| Crystal | Symmetry | Method | Critical temperature within the anisotropic Migdal–Eliashberg formalism [K] |
|---|---|---|---|
| IrPdBe2 | Fm-3m | anisotropic Eliashberg theory in PBEsol | 0.0 |
| AlBaSi | No. 194 | anisotropic Eliashberg theory in PBEsol | 2.3 |
| Nb4TaHf | No. 164 | anisotropic Eliashberg theory in PBEsol | 14.2 |